hcp In in P63/mmc, Nb substituting for In, 1 in 36 by DFT (PBE) -> energy of substitution 1.64 eV
Gd$_{3}$LaO$_{6}$ in Pm, nitrogen dopant on an oxygen site (site 1 of 6), 1/18 substitution by MACE-MPA-0 (machine-learned potential) -> energy of substitution 4.68 eV
cuprostibite (Cu$_{2}$Sb), lead dopant on an antimony site, 1/8 substitution by DFT (PBEsol) -> energy of substitution 0.48 eV
Ga$_{2}$Na$_{2}$Se$_{3}$ in C2/m, bromine dopant on a selenium site (site 1 of 2), 1/12 substitution by PBE+D3 (remark: doubtful: it includes the strain energy of another functional's geometry) -> energy of substitution 0.73 eV